Computed values

| Formula | Case | Functional | Remark | A_iso(¹⁷⁷Hf) [MHz] | ¹⁷⁷Hf anisotropic hyperfine parameter b (A∥ = a + 2b) [MHz] |
|---|---|---|---|---|---|
| monoclinic HfO₂ | Ca_Hf-W_Hf pair, charge +1, spin 1/2, about C1 symmetry, nucleus: Hf with 7 O at 2.04 to 2.20 Å, 2.09 Å from the atom with the most spin | HSE | this charge is never the stable one; the isotropic part lacks core polarization | -21.6 | -0.80 |